Task: estimate the r2SCAN+U result for K2TlUCl6 (space group C2/m).
Answer: electron effective mass at 4° from the c axis 1.1 m_e, me*[010] 1.1 m_e and conduction-band effective mass 4° off the bc-plane normal 6.2 m_e

Q: What does r2SCAN+U give for SrMn2F6 (space group C2/m)?
A: The me* (4° from [100]) is 0.57 m_e, the me*[010] is 0.60 m_e and the me* at 4° from the ab-plane normal is 0.61 m_e.

Task: estimate the DFT (r2SCAN) result for Mg2NbN3 (space group Cmc2_1).
Answer: electron effective mass along c 0.44 m_e, me*[010] 2.6 m_e and electron effective mass me* along the a direction 2.6 m_e

Task: estimate the DFT (r2SCAN) result for ordered Rb0.5K0.5VO3 (space group C2/c).
Answer: electron effective mass at 3° from the c axis 3.2 m_e, me*[010] 7.4 m_e and conduction-band effective mass 3° off the bc-plane normal 12 m_e

Task: estimate the DFT (r2SCAN) result for ordered Hg0.5Zn0.5Se2C2N2 (space group I-4).
Answer: conduction-band effective mass parallel to the ab plane 1.8 m_e and electron effective mass along c 1.6 m_e

Q: What does r2SCAN+U+rVV10 give for CrH2F2 (space group C2/m)?
A: The me*[010] is 3.1 m_e.

Q: What does DFT (r2SCAN) give for RaGd2PtO5 (space group P4/mbm)?
A: The conduction-band effective mass parallel to the ab plane is 2.6 m_e and the electron effective mass along c is 1.5 m_e.

Task: estimate the r2SCAN+rVV10 result for CsBaSb (space group P4/nmm).
Answer: conduction-band effective mass parallel to the ab plane 0.60 m_e and electron effective mass along c 2.4 m_e